According to ωB97X-D3(BJ), gaseous GeOF2⁻ (doublet, anion of: difluorooxogermanium) has a Ge-O distance of 1.684 Å, a Ge-F distance (center to ligand) of 1.805 Å, a F-Ge-F angle of 96 degrees and a F-Ge-O angle of 114 degrees. According to ωB97X-D3(BJ), gaseous GeOBr2 (name: dibromooxogermanium) has a Ge-O distance of 1.622 Å, a Ge-Br distance (center to ligand) of 2.250 Å, a Br-Ge-Br angle of 108 degrees and a Br-Ge-O angle of 126 degrees. According to B3LYP-D4/C-PCM, the first intermediate in the aqueous cleavage of the Ge-O bond of GeCl3-OGeH3 (a cluster model of GeO2) by water (3 further explicit waters, in pure water, associative path; at this point: adduct) has a Ge-O distance (bond to the leaving group) of 1.776 Å. According to B3LYP-D4/C-PCM, the second transition state of attack by aqueous HF with H3O⁺ on the GeO2 model cluster GeF3-OGe(OH)3 (Ge–O cleavage pathway) (3 further explicit waters, etchant at 1 mol/L, its parts already together, associative path; at this point: Ge-F forms and H transfer) has a Ge-O distance (bond to the leaving group) of 1.772 Å, a magnitude of the imaginary frequency of 66 cm-1, a Ge-F distance (forming bond) of 2.961 Å and an angle between the forming bond and the bond to the leaving group of 76 degrees. According to B3LYP-D4/C-PCM, the fourth transition state in the aqueous cleavage of the Ge-O bond of Ge(OH)3-OGeH3 (a cluster model of GeO2) by H2O2 (keeping its O-O bond) (3 further explicit waters, etchant at 1 mol/L, associative path; at this point: Ge-O breaks) has a Ge-O distance (bond to the leaving group) of 2.438 Å and a magnitude of the imaginary frequency of 90 cm-1. According to B3LYP-D4/C-PCM, the second transition state in the aqueous cleavage of the Ge-O bond of Ge(OH)2F-OSiH3 (a cluster model of SiGe's oxide) by H3PO4 (3 further explicit waters, etchant at 1 mol/L, associative path; at this point: H transfer) has a Ge-O distance (bond to the leaving group) of 1.943 Å and a magnitude of the imaginary frequency of 553 cm-1. According to B3LYP-D4/C-PCM, the first intermediate in the aqueous cleavage of the Ge-O bond of GeCl2(OH)-OGeH3 (a cluster model of GeO2) by F⁻ (3 further explicit waters, etchant at 1 mol/L, associative path; at this point: adduct) has a Ge-O distance (bond to the leaving group) of 1.784 Å, a Ge-F distance (new bond) of 1.870 Å and an angle between the new bond and the bond to the leaving group of 91 degrees. According to ωB97X-D3(BJ), gaseous Ge(OH)3 (name: trihydroxogermanium) has a Ge-O distance (center to ligand) of 1.779 Å and a O-Ge-O angle of 107 degrees. According to B3LYP-D4/C-PCM, transition state 1 in the aqueous-phase Ge–O scission of the GeO2 model cluster Ge(OH)F2-OGe(OH)3 by HF (3 further explicit waters, etchant at 1 mol/L, associative path; at this point: Ge-F forms and H transfer) has a Ge-O distance (bond to the leaving group) of 1.741 Å, a magnitude of the imaginary frequency of 57 cm-1, a Ge-F distance (forming bond) of 2.723 Å and an angle between the forming bond and the bond to the leaving group of 81 degrees. According to B3LYP-D4/C-PCM, the reaction intermediate for cleavage of the Ge–O bond in GeH2(SiH3)-OH (SiGe cluster model) by HF in aqueous solution (3 further explicit waters, etchant at 1 mol/L, associative path; at this point: adduct) has a Ge-O distance (bond to the leaving group) of 2.433 Å, a Ge-F distance (new bond) of 1.902 Å and an angle between the new bond and the bond to the leaving group of 178 degrees. At the B3LYP-D4/C-PCM level, the first transition state in GeO2 etching by aqueous HF with H3O⁺, modeled as Ge-O bond breaking in the GeCl(OH)2-OGeH3 cluster (3 further explicit waters, etchant at 1 mol/L, its parts already together, associative path; at this point: Ge-F forms and H transfer) shows a Ge-O distance (bond to the leaving group) of 1.764 Å, a magnitude of the imaginary frequency of 160 cm-1, a Ge-F distance (forming bond) of 2.400 Å and an angle between the forming bond and the bond to the leaving group of 84 degrees. At the B3LYP-D4/C-PCM level, the third transition state in the aqueous cleavage of the Ge-O bond of GeCl2(OH)-OGeH3 (a cluster model of GeO2) by H2O2 (keeping its O-O bond) (3 further explicit waters, etchant at 1 mol/L, associative path; at this point: Ge-O breaks) shows a Ge-O distance (bond to the leaving group) of 2.481 Å and a magnitude of the imaginary frequency of 91 cm-1.